## Gd5Rh3 (P6_3/mcm, No. 193), 155Gd Mössbauer spectrum
r²SCAN results
average Mössbauer isomer shift (IS) referenced to a source in a matrix of SmPd3: 0.00 mm/s

## SrAg3Al2 (Cmcm, No. 63)
r²SCAN results
incompressibility: 63 GPa

## AsCl11 (P-1, No. 2)
r2SCAN+rVV10 shifted to the HSE06 gap results
theoretical offset of the absorption onset above the band gap: 0.15 eV
direct absorption edge (α = 10 μm⁻¹): 3.20 eV
absorption coefficient at 589 nm from direct transitions: 0.00 per μm
ideal PCE at 0.5 μm absorber thickness (direct transitions only): 9.7 %

## Ta2Ni3Pt2 (C2/m, No. 12)
r²SCAN results
ε_1 at 633 nm: 12
imaginary part of the dielectric function at 633 nm: 23